DFT results

HSE06@PBE predicts that ordered Ba0.5Sr0.5HfO3 in P4/mmm (P4/mmm order with 67% unlike pairs) has a calculated bandgap of 5.5 eV.

DFT (PBEsol) gives WC-type niobium mononitride (remark: doubtful: it includes the strain energy of another functional's geometry) an E − E(P63/mmc) of -185.6 meV/atom.

DFT (PBEsol) gives ordered Hf0.5Zr0.5O2 in Pc (-1% biaxial strain in the (010) plane) a length of lattice vector a of 4.977 angstrom, a unit-cell parameter b of 5.268 angstrom, a unit-cell parameter c of 4.997 angstrom, a ρ of 8.460 g/cm³, an avg. NN distance rNN of 2.052 angstrom and a d_min(Hf–first shell) of 2.016 angstrom.

DFT (PBEsol) gives TiWSi4 in F222 a mean atomic volume of 14 Å^3/atom.